Q: What does DFT-HSE06 give for SnHg2GeP4 in I-4, no. 82?
A: The calculated electronic band gap is 0.64 eV.